## FeMnNa₂F₆ (space group No. 12)
DFT (PBEsol) results
remark: not the ground state
magnetic moment per atom: 0.90 μ_B/atom

## Ga₂PBi (space group No. 160), under uniaxial strain of -3% in the [0001] direction
DFT (PBE) results
average DOS within approximately ±0.2 eV of the Fermi level: 0.141 states/eV per atom
E_strain: 6.559 meV per atom
applied uniaxial stress (σ > 0 for tension): -2.585 GPa